DFT results

hexagonal Hf3Se4 (space group P63/m); r2SCAN meta-GGA; imaginary part of the dielectric constant due to interband transitions at 0.5 eV: 32; imaginary part of the dielectric constant due to interband transitions at 0.75 eV: 30; imaginary part of the dielectric constant due to interband transitions at 1 eV: 26; imaginary part of the dielectric constant due to interband transitions at 1.25 eV: 25; imaginary part of the dielectric constant due to interband transitions at 1.5 eV: 11; imaginary part of the dielectric constant due to interband transitions at 2 eV: 5.5
trigonal Pd7Cu4Zn (space group P-3m1); r2SCAN meta-GGA; imaginary part of the dielectric constant due to interband transitions at 3 eV: 10; imaginary part of the dielectric constant due to interband transitions at 5 eV: 6.3
tetragonal ordered CaIn0.75Al0.25 (space group P4/mmm); r2SCAN meta-GGA; imaginary part of the dielectric constant due to interband transitions at 3 eV: 8.3; imaginary part of the dielectric constant due to interband transitions at 5 eV: 5.1
orthorhombic Nb2NiS5 (space group Cmcm); r2SCAN+rVV10; imaginary part of the dielectric constant due to interband transitions at 3 eV: 6.5; imaginary part of the dielectric constant due to interband transitions at 5 eV: 10
Ta2RuPt (space group P4/mmm); r2SCAN meta-GGA; imaginary part of the dielectric constant due to interband transitions at 0.5 eV: 68; imaginary part of the dielectric constant due to interband transitions at 0.75 eV: 21; imaginary part of the dielectric constant due to interband transitions at 1 eV: 14; imaginary part of the dielectric constant due to interband transitions at 1.25 eV: 11; imaginary part of the dielectric constant due to interband transitions at 1.5 eV: 14; imaginary part of the dielectric constant due to interband transitions at 2 eV: 22
Nb10Si3B3 (space group Fmm2); r2SCAN meta-GGA; imaginary part of the dielectric constant due to interband transitions at 0.5 eV: 61; imaginary part of the dielectric constant due to interband transitions at 0.75 eV: 51; imaginary part of the dielectric constant due to interband transitions at 1 eV: 42; imaginary part of the dielectric constant due to interband transitions at 1.25 eV: 33; imaginary part of the dielectric constant due to interband transitions at 1.5 eV: 27; imaginary part of the dielectric constant due to interband transitions at 2 eV: 22
orthorhombic CaGe (space group Cmcm); r2SCAN meta-GGA; imaginary part of the dielectric constant due to interband transitions at 0.5 eV: 8.7; imaginary part of the dielectric constant due to interband transitions at 0.75 eV: 10; imaginary part of the dielectric constant due to interband transitions at 1 eV: 8.1; imaginary part of the dielectric constant due to interband transitions at 1.25 eV: 4.5; imaginary part of the dielectric constant due to interband transitions at 1.5 eV: 4.3; imaginary part of the dielectric constant due to interband transitions at 2 eV: 12
ErPdPb (space group P-62m); r2SCAN meta-GGA; imaginary part of the dielectric constant due to interband transitions at 3 eV: 18; imaginary part of the dielectric constant due to interband transitions at 5 eV: 8.3
Mg2AgAl (space group Amm2); r2SCAN meta-GGA; imaginary part of the dielectric constant due to interband transitions at 3 eV: 8.3; imaginary part of the dielectric constant due to interband transitions at 5 eV: 1.8
tetragonal SrPt2Zn2 (space group I4/mmm); r2SCAN meta-GGA; imaginary part of the dielectric constant due to interband transitions at 0.5 eV: 55; imaginary part of the dielectric constant due to interband transitions at 0.75 eV: 27; imaginary part of the dielectric constant due to interband transitions at 1 eV: 22; imaginary part of the dielectric constant due to interband transitions at 1.25 eV: 17; imaginary part of the dielectric constant due to interband transitions at 1.5 eV: 12; imaginary part of the dielectric constant due to interband transitions at 2 eV: 15
BaEuCu2Sb2 (space group P-3m1); r2SCAN+rVV10; imaginary part of the dielectric constant due to interband transitions at 3 eV: 8.0; imaginary part of the dielectric constant due to interband transitions at 5 eV: 6.5
tetragonal Hf2ZrIn (space group I4/mmm); r2SCAN meta-GGA; imaginary part of the dielectric constant due to interband transitions at 3 eV: 12; imaginary part of the dielectric constant due to interband transitions at 5 eV: 8.2
CuMgInF6 (space group P42nm); r2SCAN meta-GGA; imaginary part of the dielectric constant due to interband transitions at 0.5 eV: 1.3; imaginary part of the dielectric constant due to interband transitions at 0.75 eV: 0.86; imaginary part of the dielectric constant due to interband transitions at 1 eV: 0.70; imaginary part of the dielectric constant due to interband transitions at 1.25 eV: 0.63; imaginary part of the dielectric constant due to interband transitions at 1.5 eV: 0.62; imaginary part of the dielectric constant due to interband transitions at 2 eV: 0.97
tetragonal CaYPd5Ge2 (space group P4/mmm); r2SCAN meta-GGA; imaginary part of the dielectric constant due to interband transitions at 0.5 eV: 55; imaginary part of the dielectric constant due to interband transitions at 0.75 eV: 36; imaginary part of the dielectric constant due to interband transitions at 1 eV: 27; imaginary part of the dielectric constant due to interband transitions at 1.25 eV: 31; imaginary part of the dielectric constant due to interband transitions at 1.5 eV: 28; imaginary part of the dielectric constant due to interband transitions at 2 eV: 14
orthorhombic ZrPd (space group Pmma); r2SCAN meta-GGA; imaginary part of the dielectric constant due to interband transitions at 0.5 eV: 55; imaginary part of the dielectric constant due to interband transitions at 0.75 eV: 45; imaginary part of the dielectric constant due to interband transitions at 1 eV: 35; imaginary part of the dielectric constant due to interband transitions at 1.25 eV: 31; imaginary part of the dielectric constant due to interband transitions at 1.5 eV: 23; imaginary part of the dielectric constant due to interband transitions at 2 eV: 12
V2NiRh3 (space group Cmmm); r2SCAN meta-GGA; imaginary part of the dielectric constant due to interband transitions at 3 eV: 25; imaginary part of the dielectric constant due to interband transitions at 5 eV: 7.5